DFT results

Task: estimate the r2SCAN+rVV10 result for NaSrP [P-62m] (at 600 K).
Answer: median mean free path of heat-carrying phonons 15 nm, median heat-carrier speed 2.8 km/s and median phonon lifetime (heat-carrying modes) 4.5 ps

Q: What does r²SCAN give for ordered CuIn0.75Al0.25Se2 [P1, #1] (for T = 300 K)?
A: The median mean free path of heat-carrying phonons is 270 nm, the median heat-carrier speed is 2.2 km/s and the median phonon lifetime (heat-carrying modes) is 100 ps.